First-principles data

When YIrGe2 (Immm) is calculated with DFT-r2SCAN, the ΔE_rxn for Y(s) release is 2.70 eV per Y atom.